Calculated properties

Mn3Pt (Pm-3m, no. 221), (311) facet, 6.5 Å thin film by HSE06 hybrid DFT (remark: doubtful) => work function φ 3.97 eV
Ca2SrZn2 (I4/mmm, no. 139), (100) facet, 9.8 Å thin film by HSE06 hybrid DFT => work function φ 2.73 eV